DFT results

According to PBEsol, a neutral Pd-site vacancy (VPd) (site 3 of 4) in CrCu2Pd9 [P4/mmm] (supercell size: 48 atoms) (remark: not the ground state) has an average nearest-neighbor outward relaxation at the defect site of -0.045 Å and a largest atomic shift in the host crystal of 0.077 Å. According to WC, Mn2Fe2PdNi5 [Pmmm] has a net spin moment of 1.39 μB/atom. According to PBEsol, a (110) slab of N2ScY [I4_1/amd] (16.6 Å thick) has a calculated direct gap Eg,dir of 0.579 eV. According to r2SCAN+rVV10, Ru substituting for Al (RuAl) (site 1 of 3) in Al2Ti [Cmmm] (substitution level 1/24) has an energy of substitution of -0.19 eV. At the r2SCAN+SOC level, the (100) surface of Nb6VPd [I4/mmm] (11.4 Å film) (remark: doubtful: it includes the strain energy of another functional's geometry) shows an E_surf of 2.25 J/m2. According to HSE06, neutral H in an interstitial position (H_{i}) in GeNaP [P6_3mc] (24-atom cell, μi = μi(pure element)) (remark: doubtful: it includes the strain energy of another functional's geometry) has a formation energy E_f of 0.96 eV. According to PBEsol, a (110) slab of NbRu5Si4 [P4/mmm] (8.2 Å thick) has a density of states within about 0.2 eV of the Fermi energy of 0.540 states/eV per atom. According to r2SCAN+rVV10, Pd substituting for Pt (PdPt) in Ag3Pt [P-6m2] (substitution level 1/9) (remark: doubtful: it includes the strain energy of another functional's geometry) has an energy of substitution of 0.01 eV. According to HSE06, a (10-10) thin film of Al5CuY3 (approximately 12 Å thick, indexed in the ordered unit cell, with La on the outermost Y sites) has a density of states within about 0.2 eV of the Fermi energy of 0.433 states/eV per atom. At the PET-OMat-S (machine-learned potential) level, V4Ni5 [I4/mmm] shows a bulk modulus K of 197 GPa. At the HISS level, the (010) surface of Sr2ZrSnO6 [P21/c] (5.8 Å film) shows a calculated direct gap Eg,dir of 5.095 eV. According to r2SCAN, a (010) slab of BaCo2Ga5 [Immm] (17.2 Å thick) has a density of states within about 0.2 eV of the Fermi energy of 0.459 states/eV per atom. According to r2SCAN, a neutral Ca-site vacancy (VCa) in CaCo4LaP4 [P4/mmm] (supercell size: 40 atoms) has a density of states within about 0.4 eV of the Fermi energy of 0.545 states/eV per atom, a DOS spin polarization near EF of 16.13 %, a total spin magnetic moment of the cell of 11.62 Bohr magnetons and a maximum spin magnetic moment on a single atom of 0.758 Bohr magnetons. According to PET-OMat-S (machine-learned potential), neutral B in an interstitial position (B_{i}) in AgPt8 [I4/mmm] (27-atom simulation cell, Pt-rich chemical potentials) has a formation energy E_f of -0.55 eV. According to SCAN+rVV10, a neutral Ga-site vacancy (VGa) in ordered In0.25Ga0.25Al0.5N [Amm2] (supercell size: 32 atoms) has a total spin magnetic moment of the cell of 3.001 Bohr magnetons and a maximum spin magnetic moment on a single atom of 0.524 Bohr magnetons. According to PBEsol, a (11-20) slab of LaNiSi2 [R-3m] (5.9 Å thick) (remark: doubtful) has a density of states within about 0.2 eV of the Fermi energy of 0.512 states/eV per atom. At the PBEsol+D3 level, Ca2Al2O5 [Ima2] shows a calculated largest gap near EF of 3.689 eV and a calculated E_gap (HOMO-LUMO) of 3.689 eV. At the PET-OMAD-S (machine-learned potential) level, a neutral Si-site vacancy (VSi) (next to 5 Ge, 1 Nb, 4 Si and 4 Ti) in Ge5NbSi3Ti3 [P2] (36-atom cell, μi = μi(pure element)) shows a formation energy E_f of 2.02 eV. According to PBEsol, O3SbY [R3m] has a calculated electronic band gap of 3.39 eV. According to HSE06, the neutral B self-interstitial (B_{i}) in BBrCl4Sc4 [C2/m] (30-atom cell, μi = μi(pure element)) (remark: doubtful: it includes the strain energy of another functional's geometry) has a formation energy E_f of 1.14 eV. At the PBEsol level, Hf substituting for Y (HfY) (14-fold site) in MgRh5Y4 [P4/mmm] (substitution level 1/16) shows a density of states within about 0.4 eV of the Fermi energy of 0.432 states/eV per atom. At the PBEsol level, a (11-20) slab of IrLaO6Sb [P312] (5.3 Å thick) shows an electron affinity χ of 5.34 eV. At the WC level, ordered CdPtSi0.5Ge0.5 [Pmc2_1] (remark: doubtful: it includes the strain energy of another functional's geometry) shows a CdPtSi–CdPtGe mixing energy (Pnma endmembers as reference) of 0.127 meV per atom. At the r2SCAN level, Si substituting for P (SiP) (site 1 of 5) in Al5AsGaP5 [Pm] (substitution level 1/10) shows a calculated largest gap near EF of 1.288 eV and a calculated E_gap (HOMO-LUMO) of 0.000 eV.